Interstitial Cl (Cl_i) diffusion in wolfram (space group Im-3m) (HCl and H2 partial pressures of 1 bar each, dilute-solution approximation, compound formation neglected) was studied in RPBE + harmonic transition-state theory on rescaled r²SCAN geometries and vibrations (remark: not checked against measurements), where its log₁₀[Φ/(atoms m⁻¹ s⁻¹)] at 100 °C equals -110.5, its log₁₀[Φ/(atoms m⁻¹ s⁻¹)] at 400 °C equals -53.8 and its log₁₀[Φ/(atoms m⁻¹ s⁻¹)] at 800 °C equals -27.4.
Interstitial F (F_i) diffusion in scandium trialuminide (space group Pm-3m) (F2 pressure of 1 bar, dilute limit assumed, compound phases excluded) was studied in r²SCAN+rVV10 + harmonic transition-state theory on rescaled r²SCAN geometries and vibrations (remark: not checked against measurements; beyond the dilute limit, so only a formal value), where its log₁₀[Φ/(atoms m⁻¹ s⁻¹)] at 100 °C equals 39.4, its log₁₀[Φ/(atoms m⁻¹ s⁻¹)] at 400 °C equals 30.2 and its log₁₀[Φ/(atoms m⁻¹ s⁻¹)] at 800 °C equals 25.9.
Interstitial H (H_i) diffusion in tantalum(IV) carbide (space group Fm-3m) (without tunneling correction, p(H2) = 1 bar, dilute limit assumed, compound formation ignored) was studied in r²SCAN + harmonic transition-state theory (remark: not checked against measurements), where its log₁₀[Φ/(atoms m⁻¹ s⁻¹)] at 100 °C equals -15.9, its log₁₀[Φ/(atoms m⁻¹ s⁻¹)] at 400 °C equals -0.2 and its log₁₀[Φ/(atoms m⁻¹ s⁻¹)] at 800 °C equals 7.2.
S migration by the interstitial mechanism in IrAl (space group Pm-3m) (under 1 bar each of H2S and H2, as if the solution stayed dilute and no compound formed) was studied in RPBE + harmonic transition-state theory on rescaled r²SCAN geometries and vibrations (remark: not checked against measurements; the real crystal is probably full of vacancies, unlike this ideal one; the small cell strains the interstitial, raising its energy; the small cell strains the saddle, raising its energy), where its log₁₀[Φ/(atoms m⁻¹ s⁻¹)] at 100 °C equals -76.4, its log₁₀[Φ/(atoms m⁻¹ s⁻¹)] at 400 °C equals -33.6 and its log₁₀[Φ/(atoms m⁻¹ s⁻¹)] at 800 °C equals -13.7.
Interstitial O (O_i) diffusion in titanium(III) nitride (space group Fm-3m) (H2O and H2 partial pressures of 1 bar each, dilute-solution approximation, compound formation neglected) was studied in r²SCAN+rVV10 + harmonic transition-state theory on rescaled r²SCAN geometries and vibrations (remark: not checked against measurements), where its log₁₀[Φ/(atoms m⁻¹ s⁻¹)] at 100 °C equals -54.5, its log₁₀[Φ/(atoms m⁻¹ s⁻¹)] at 400 °C equals -21.1 and its log₁₀[Φ/(atoms m⁻¹ s⁻¹)] at 800 °C equals -5.4.
Within r²SCAN + harmonic transition-state theory, interstitial O (O_i) diffusion in molybdenum (space group Im-3m) (O2 pressure of 1 bar, dilute limit assumed, compound phases excluded) (remark: this method missed its lab check on diffusivities; in at least one functional the barrier is too small to resolve; rough, as the barrier is comparable to kT) is found to have a log₁₀[Φ/(atoms m⁻¹ s⁻¹)] at 800 °C of 18.5.
Interstitial O (O_i) diffusion in cobalt monoaluminide (space group Pm-3m) (H2O and H2 partial pressures of 1 bar each, dilute-solution approximation, compound formation neglected) was studied in PBEsol + harmonic transition-state theory on rescaled r²SCAN geometries and vibrations (remark: not checked against measurements; run without spin, though r2SCAN would give the crystal moments; the barrier differs much at the rougher settings that chose the path), where its log₁₀[Φ/(atoms m⁻¹ s⁻¹)] at 100 °C equals -16.8, its log₁₀[Φ/(atoms m⁻¹ s⁻¹)] at 400 °C equals -0.3 and its log₁₀[Φ/(atoms m⁻¹ s⁻¹)] at 800 °C equals 7.5.
Interstitial Ar (Ar_i) diffusion in copper dialuminide (space group I4/mcm) (along the fastest direction [001], Ar pressure of 1 bar, assuming a dilute solution and no compound formation) was studied in r²SCAN + harmonic transition-state theory (remark: not checked against measurements; the small cell strains the interstitial, raising its energy; the small cell strains the saddle, raising its energy; one saddle of the network is mostly a move of host atoms, with an assumed prefactor), where its log₁₀[Φ/(atoms m⁻¹ s⁻¹)] at 100 °C equals -73.1, its log₁₀[Φ/(atoms m⁻¹ s⁻¹)] at 400 °C equals -33.9 and its log₁₀[Φ/(atoms m⁻¹ s⁻¹)] at 800 °C equals -15.7.
Within PBEsol + harmonic transition-state theory on rescaled r²SCAN geometries and vibrations, interstitial N (N_i) diffusion in palladium (space group Fm-3m) (N2 pressure of 1 bar, dilute limit assumed, compound phases excluded) (remark: the same calculation in r2SCAN missed its lab check on diffusivities; run without spin, though r2SCAN would give the crystal moments) is found to have a log₁₀[Φ/(atoms m⁻¹ s⁻¹)] at 100 °C of -11.5, a log₁₀[Φ/(atoms m⁻¹ s⁻¹)] at 400 °C of 1.8 and a log₁₀[Φ/(atoms m⁻¹ s⁻¹)] at 800 °C of 8.0.
Interstitial S (S_i) diffusion in titanium monoaluminide (space group P4/mmm) (fastest diffusion direction [001], 1 bar S2, dilute limit assumed, compound formation neglected) was studied in RPBE + harmonic transition-state theory on rescaled r²SCAN geometries and vibrations (remark: not checked against measurements; run without spin, though r2SCAN would give the crystal moments), where its log₁₀[Φ/(atoms m⁻¹ s⁻¹)] at 100 °C equals -7.9, its log₁₀[Φ/(atoms m⁻¹ s⁻¹)] at 400 °C equals 3.6 and its log₁₀[Φ/(atoms m⁻¹ s⁻¹)] at 800 °C equals 9.0.
Within RPBE + harmonic transition-state theory on rescaled r²SCAN geometries and vibrations, interstitial F (F_i) diffusion in nickel monosilicide (space group Pnma) (F kicks out Si and occupies its site en route, parallel to [010], the direction of fastest transport, in 1 bar HF + 1 bar H2, dilute-solution approximation, ignoring compound precipitation) (remark: not checked against measurements) is found to have a log₁₀[Φ/(atoms m⁻¹ s⁻¹)] at 100 °C of -37.9, a log₁₀[Φ/(atoms m⁻¹ s⁻¹)] at 400 °C of -13.0 and a log₁₀[Φ/(atoms m⁻¹ s⁻¹)] at 800 °C of -1.4.
Interstitial F (F_i) diffusion in dititanium nitride (space group P4_2/mnm) (fastest diffusion direction [001], 1 bar F2, dilute limit assumed, compound formation neglected) was studied in r²SCAN+rVV10 + harmonic transition-state theory on rescaled r²SCAN geometries and vibrations (remark: not checked against measurements; beyond the dilute limit, so only a formal value), where its log₁₀[Φ/(atoms m⁻¹ s⁻¹)] at 100 °C equals 55.3, its log₁₀[Φ/(atoms m⁻¹ s⁻¹)] at 400 °C equals 38.5 and its log₁₀[Φ/(atoms m⁻¹ s⁻¹)] at 800 °C equals 30.8.